Computed values

We ran r2SCAN+rVV10 on Hf(NEtMe)4 adsorbed on bare W(110) (coverage 0.67 per nm², intact) and found that its min. d(C–W), adsorbate C to surface W is 2.73 Å, its min. d(N–W), adsorbate N to surface W is 2.28 Å, its min. d(H–W), adsorbate H to surface W is 2.11 Å, its largest change in Hf-N bond length on adsorption is 0.135 Å, its largest change in C-N bond length on adsorption is 0.040 Å and its largest change in C-H bond length on adsorption is 0.035 Å.